Calculated properties

| Compound | Space group | Theory | Result |
|---|---|---|---|
| TaVC2 | P4/mmm | PET-MAD-S 1.6 (machine-learned potential) | frequency of the highest optical mode at Γ in the computed cell 633.8 cm^-1; mixing enthalpy with respect to Fm-3m TaC and Fm-3m VC 23.73 meV per atom |
| TaNbO2I4 | Cm | r2SCAN+D3(BJ) | frequency of the highest optical mode at Γ in the computed cell 390.4 cm^-1 |
| ordered PtI0.75Br1.25 | P1 | r2SCAN | frequency of the highest optical mode at Γ in the computed cell 232.8 cm^-1; mixing enthalpy with respect to P21/c PtI2 and P21/c PtBr2 8.172 meV per atom |
| Sr4BrCl7 | P-43m | PBEsol | frequency of the highest optical mode at Γ in the computed cell 199.7 cm^-1; mixing enthalpy with respect to Fm-3m SrCl2 and Fm-3m SrBr2 6.754 meV per atom |
| ordered InTe0.5Se0.5 | P1 | LDA | frequency of the highest optical mode at Γ in the computed cell 201.9 cm^-1 |
| RbKPdBr3Cl | Pm | HSE06 | frequency of the highest optical mode at Γ in the computed cell 299.0 cm^-1; mixing enthalpy with respect to Pmmm RbKPdBr4 and Pmmm RbKPdCl4 1.220 meV per atom |
| Zr3NbN4 | Pm-3m | PET-MAD-S 1.6 (machine-learned potential) | frequency of the highest optical mode at Γ in the computed cell 472.0 cm^-1 |
| IrSeF | R3m | r2SCAN+D3(BJ) | frequency of the highest optical mode at Γ in the computed cell 334.0 cm^-1 |